Ti3Ir4In [P4/mmm], Pb substituting for In, 1 in 4
functional: LDA
remark: doubtful: it includes the strain energy of another functional's geometry
substitution energy: 1.4 eV

NaCu2H2Se2O10 [C2/m], neutral O vacancy (site 2 of 4), 34-atom cell
functional: PBEsol
net spin moment of the cell: 1.999 μB
largest spin moment on one atom: 0.353 μB

tetragonal Pt6CuSb [P4/mmm, tetragonal], cobalt at the platinum position (next to 4 Cu and 8 Pt), sublattice concentration 1/24
functional: HSE06
remark: doubtful: it includes the strain energy of another functional's geometry
substitution energy: -0.9 eV

monoclinic Na5Cl4Br(110) slab [C2/m, monoclinic], 15.1 Å thick
functional: PBEsol
ionization energy: 6.3 eV

rhombohedral Zr6AlO(11-20) slab [R-3, rhombohedral], 4.2 Å thick
functional: r2SCAN
calculated band gap: 0.0 eV

tetragonal YNbO4 [I41/amd, tetragonal]
functional: LDA
hole mass (harmonic mean over directions): 1.477 m_e

tetragonal TiVGe(101) slab [P4/nmm, tetragonal], 9.5 Å thick
functional: HSE06
calculated band gap: 0.0 eV

rhombohedral Cd2Zn3O5 [R-3m, rhombohedral], manganese at the zinc position (site 1 of 2), sublattice concentration 1/12
functional: HSE06
remark: doubtful: the result may have an error that comes from the set-up or the analysis
calculated widest gap near the Fermi level: 0.673 eV
calculated gap between filled and empty levels: 0.673 eV
observed: Cd0.4Zn0.6O (alloy, wurtzite, P63mc): optical gap = 2.95 eV (direct, electrodeposited polycrystalline film, optical transmission)